First-principles data

- Pb2P3O10 (Cm): r2SCAN meta-GGA total magnetic moment per atom 0.0 μB per atom
- Cr1 Cu1 S4 Zr1 (#74): r2SCAN meta-GGA total magnetic moment per atom 0.0 μB per atom
- KNiRhS3 (P21/m): r2SCAN meta-GGA total magnetic moment per atom 0.0 μB per atom
- Co1 Hf2 N4 Sr1 (#63): r2SCAN meta-GGA total magnetic moment per atom 0.0 μB per atom
- Co3 Ni13 (#38): r2SCAN meta-GGA total magnetic moment per atom 0.9 μB per atom
- Co1 Ir1 Sr2 (#160): r²SCAN+rVV10 total magnetic moment per atom 0.0 μB per atom
- H2 I2 Pa1 (#166): r²SCAN+rVV10 total magnetic moment per atom 0.2 μB per atom
- molybdenum tetrafluoride (#1): r²SCAN+U+rVV10 total magnetic moment per atom 0.0 μB per atom
- C3 Fe3 Ti2 V4 (#15): r2SCAN meta-GGA total magnetic moment per atom 0.4 μB per atom
- CeAsO3 (P21/m): r²SCAN+U total magnetic moment per atom 0.2 μB per atom
- Bi5 O12 Ru2 (#12): r2SCAN meta-GGA total magnetic moment per atom 0.0 μB per atom
- Br2 Cl4 Np1 Tl2 (#12): r²SCAN+U total magnetic moment per atom 0.3 μB per atom